DFT results

## Ba4O12Sn3Sr (Im-3m, no. 229), neutral H interstitial (H(i)), 40-atom cell, from the pure elements
GGA-PBEsol results
E_form: -1.72 eV